First-principles data

crystal	symmetry	case	method	remark	defect formation energy relative to the lowest-energy O site at the Mo-rich limit where a native defect becomes spontaneous [eV]	defect formation energy relative to the lowest-energy O site at the Si-rich limit where a native defect becomes spontaneous [eV]	defect formation energy relative to the lowest-energy O site, with chemical potentials halfway between their extremes [eV]
MoSi₂	I4/mmm, #139	off-center substitutional O at the Mo site	r2SCAN meta-GGA	not checked against measurements	3.82	0.00	0.00